[r2SCAN+rVV10] Sr₂Pd₂Si (space group C2/c): elongation of the equilibrium crystal habit = 1.13, flatness of the minimum-surface-energy crystal shape = 1.02, relative area of the most exposed facet family in the Wulff construction = 22 %, surface energy weighted by Wulff facet area fractions = 0.87 J/m^2, formation energy of a 5 nm nanoparticle = -0.531 eV atom⁻¹, sphericity of the equilibrium crystal shape = 0.95